Calculated properties

Within r²SCAN, MoCu intermetallic in P6_3/mmc, hexagonal is found to have an enthalpy of formation of 1.05 eV/atom.
ordered Ba0.5Sr0.5Au2O2 in I-4m2, tetragonal was studied in LDA, where its enthalpy of formation equals -1.23 eV/atom.
ordered K0.5Na0.5MgSn2O5F in C2/m, monoclinic was studied in r2SCAN+rVV10, where its enthalpy of formation equals -2.13 eV/atom.
Within GGA-PBEsol, Co3Ag2Ru3 intermetallic in P3m1, trigonal (remark: not the ground state) is found to have an enthalpy of formation of 0.28 eV/atom.
Within MACE-MPA-0 (machine-learned potential), ordered SrMgSi0.5Ge0.5 in P4mm, tetragonal is found to have an enthalpy of formation of -0.48 eV/atom.
Within rMS-RPBEl, KGaPH in P3m1, trigonal is found to have an enthalpy of formation of -0.36 eV/atom.
ordered Ba1.5Sr0.5Ag2S3 in Cm, monoclinic was studied in OFR2, where its enthalpy of formation equals -1.35 eV/atom.
Within PET-OMAD-S (machine-learned potential), B20 PtAl in P2_13, cubic is found to have an enthalpy of formation of -1.04 eV/atom. Experimentally, it has a formation enthalpy of -47.95 kcal/mol (298 K).
Rb5CuSbAs in R3m was studied in GGA-PBEsol, where its enthalpy of formation equals -0.30 eV/atom.
InAl5AsSb5 in P3m1, trigonal was studied in rev-vdW-DF2 (remark: doubtful: it includes the strain energy of another functional's geometry), where its enthalpy of formation equals -0.18 eV/atom.
cubic Mn2NiGa was studied in r2SCAN-L, where its enthalpy of formation equals -0.08 eV/atom.
Within GGA-PBEsol, Mo2CoPt5 intermetallic in Amm2, orthorhombic is found to have an enthalpy of formation of -0.21 eV/atom.
Within r2SCAN+D3(BJ), CuAuSn intermetallic in F-43m, cubic (remark: doubtful: it includes the strain energy of another functional's geometry) is found to have an enthalpy of formation of -0.02 eV/atom.
Ta3WNi2 intermetallic in Fmm2, orthorhombic was studied in MACE-MPA-0 (machine-learned potential), where its enthalpy of formation equals -0.18 eV/atom.
CdSnSSe in R-3m, rhombohedral was studied in r²SCAN, where its enthalpy of formation equals -0.54 eV/atom.
Within MS2, ordered InP0.5As0.25Sb0.25 in P3m1, trigonal (remark: doubtful: it includes the strain energy of another functional's geometry) is found to have an enthalpy of formation of -0.16 eV/atom.
MoWSe4 in P-6m2 was studied in r2SCAN+D3(BJ), where its enthalpy of formation equals -0.68 eV/atom.
Within SevenNet-l3i5 (machine-learned potential), ordered Mg0.5Cd0.25Zn0.25Te in R3m, rhombohedral is found to have an enthalpy of formation of -0.67 eV/atom.
MgPtIn intermetallic in I4mm, tetragonal was studied in r²SCAN, where its enthalpy of formation equals -0.59 eV/atom.
cadmium lanthanum nitride (CdLa2N2) in I4/mmm, tetragonal was studied in optB86b-vdW, where its enthalpy of formation equals -1.11 eV/atom.
strontium platinum oxide (SrPtO3) in Cmcm, orthorhombic was studied in GGA-PBEsol, where its enthalpy of formation equals -1.61 eV/atom.
Within optB88-vdW, silver bismuth sulfide (AgBiS) in Pnma, orthorhombic (remark: doubtful: it includes the strain energy of another functional's geometry) is found to have an enthalpy of formation of -0.12 eV/atom.
Within HSE, HfPdNiGa intermetallic in F-43m, cubic (remark: doubtful: it includes the strain energy of another functional's geometry) is found to have an enthalpy of formation of -0.70 eV/atom.
NiAg3 in Pmmm was studied in HSE, where its enthalpy of formation equals 0.22 eV/atom.